Calculated properties

With r2SCAN, we obtain for Pb2F2ClBr [P4mm] a volume of 21.5 Å³/atom.